Computed values

Calculations on Cl2 Pb3 S2 (C2/m) with r²SCAN+rVV10 yield an electron mass within layers of 0.48 m_e, an electron density of states mass of 0.83 m_e, an effective density of conduction states at 300 K of 1.9e+19 per cm³, a distance to the next conduction band of 0.34 eV, a hole mass of 0.58 m_e and a hole mass within layers of 0.47 m_e. Calculations on TiCrPd14 (P4/mmm) with r2SCAN meta-GGA yield a net magnetic moment of 0.0 μB per atom. With r²SCAN+rVV10, we obtain for C4H8Cl2CoO2 (C2/c) a net magnetic moment of 0.2 μB per atom. Calculations on Ta12 V1 (R-3m) with r2SCAN meta-GGA yield a colour CIELAB (L*) of 82, a colour CIELAB (a*) of 0.00, a colour CIELAB (b*) of 3 and a colour CIELAB (C*) of 3. Calculations on Cs1 S4 Ti1 Y1 (P21/m) with r²SCAN+rVV10 yield a nearest neighbours (Ti–S) of 2.20 Å, a nearest neighbours (Y–S) of 2.77 Å and a nearest neighbours (Cs–S) of 3.36 Å. With r2SCAN meta-GGA, we obtain for Au4 Th1 (C2/m) a formation energy of -0.6 eV per atom. Calculations on Cl5 Mn1 Pb1 (C2/c) with HSE06 hybrid DFT yield a computed least direct gap of 2.18 eV and a computed band gap with spin-orbit coupling of 2.01 eV. Calculations on Ge3 Y2 Zn2 (Cmcm) with r2SCAN meta-GGA yield a plasma frequency of 2.24 eV, a rms Fermi velocity of 4.74 ×10⁵ m/s, a resistivity times mean free path of 50.8 ×10⁻¹⁶ Ω m², a lowest plasma frequency of 2.00 eV, a highest plasma frequency of 2.47 eV and a resistivity times mean free path along best axis of 43.5 ×10⁻¹⁶ Ω m². With r2SCAN meta-GGA, we obtain for As1 Cu2 O5 (Pnnm) a net magnetic moment of 0.0 μB per atom. With r2SCAN meta-GGA, we obtain for Bi4 O7 (P-1) an elastic constant (C44) of 42.0 GPa, an elastic constant (C55) of 50.9 GPa, an elastic constant (C66) of 31.7 GPa, an elastic constant (C14) of 6.1 GPa, an elastic constant (C15) of -2.7 GPa and an elastic constant (C16) of -12.5 GPa. With r²SCAN+rVV10, we obtain for As1 Cs3 Ge1 Se5 (P21/c) an energy above hull of 0.0 meV/atom, a cohesive energy of 3.25 eV/atom and a density of 4.45 g/cm³. When As1 Cs3 Ge1 Se5 (monoclinic) is measured, the density is 4.327 g/cm³ (X-ray density). Calculations on Ba1 Pd1 Si3 Sr1 (Fmmm) with r2SCAN meta-GGA (remark: metallic, and in good metals electrons carry most of the heat) yield a bulk over shear modulus of 1.68, a longitudinal sound speed of 5.01 km/s, a transverse sound speed of 2.89 km/s, a mean sound speed of 3.20 km/s, a Debye temperature of 328 K and a minimum lattice thermal conductivity of 0.71 W/(m K). With r2SCAN meta-GGA, we obtain for Al2 Ni1 (I4/mmm) a plasma frequency of 6.50 eV, a rms Fermi velocity of 8.05 ×10⁵ m/s, a resistivity times mean free path of 9.66 ×10⁻¹⁶ Ω m², a lowest plasma frequency of 5.45 eV, a highest plasma frequency of 6.97 eV and a resistivity times mean free path along best axis of 8.35 ×10⁻¹⁶ Ω m². Calculations on Cu1 Ga4 Pt3 Y2 (P-4m2) with r2SCAN meta-GGA yield a volume of 18 Å³ per atom. With r²SCAN+rVV10, we obtain for Cu1 In2 Mn1 Te4 (I-42m) a bulk modulus of 39 GPa. Calculations on Tb4OsCl4 (C2/c) with r²SCAN+rVV10 yield a hole mass (along c) of 0.64 m_e, a hole mass (along b) of 8.5 m_e and a hole mass (along a) of 8.7 m_e.